Simulation summary

Q: What does r²SCAN with spin–orbit coupling give for hexagonal rhenium diboride (remark: not checked against measurements)?
A: The electron-phonon coupling constant λ is 0.234, the transport electron-phonon coupling constant λ_tr (along a) is 0.279, the transport electron-phonon coupling constant λ_tr (along c) is 0.262 and the logarithmic average phonon energy ω_log is 35.3 meV.